## pristine TiN(100), bis(cyclopentadienyl)dihydridomolybdenum adsorbed on a full inhibitor layer of butanethiol (bound by BuSH → C4H9S* + ½ H2; 5.6 per nm²), less one molecule per cell,, 1.78 nm² supercell
transition-state theory on optB88-vdW//r2SCAN+rVV10 results
remark: not checked against measurements; the reference layer relaxed to a lower form; with estimated vibrations
150 °C rate constant for desorption as the intact molecule, as log10(k/s⁻¹): 10.4
250 °C rate constant for desorption as the intact molecule, as log10(k/s⁻¹): 11.7
350 °C rate constant for desorption as the intact molecule, as log10(k/s⁻¹): 12.5

## pristine W(110), bis(tert-butylimido)bis(dimethylamido)molybdenum adsorbed on a full inhibitor layer of butylphosphonic acid (bound by BuPO3H2 → PC4H10O3* + ½ H2; 5.4 per nm²), 1.48 nm² supercell
transition-state theory on optB88-vdW//r2SCAN+rVV10 results
remark: not checked against measurements; the reference layer relaxed to a lower form; with estimated vibrations
150 °C rate constant for desorption as the intact molecule, as log10(k/s⁻¹): 9.3
250 °C rate constant for desorption as the intact molecule, as log10(k/s⁻¹): 11.3
350 °C rate constant for desorption as the intact molecule, as log10(k/s⁻¹): 12.6

## a-Si3N4 with 4.3 NH2/nm² and 4.3 NH/nm², tetrakis(dimethylamido)hafnium adsorbed on a full inhibitor layer of 2,2,6,6-tetramethyl-3,5-heptanedione (enol) (bound by Hthd + NH2* → C11H19O2* + NH3; 1.7 per nm²), 1.16 nm² supercell
transition-state theory on r2SCAN+rVV10 results
remark: not checked against measurements; one patch of a glass that a learned potential made; the slab has a lower form; with estimated vibrations
150 °C rate constant for desorption as the intact molecule, as log10(k/s⁻¹): 12.3

## methylated a-SiO2 (SiOCH model) with 2.8 Si-CH3 and 1.4 OH per nm², tricarbonyl(1,3-cyclohexadiene)ruthenium adsorbed on a full inhibitor layer of acetic acid (bound by AcOH + OH* → C2H3O2* + H2O; 0.7 per nm²), 1.45 nm² supercell
transition-state theory on ωB97M-V//r2SCAN+rVV10 results
remark: not checked against measurements; one patch of a glass that a learned potential made; the slab may have a lower form; with estimated vibrations
150 °C rate constant for desorption as the intact molecule, as log10(k/s⁻¹): 11.9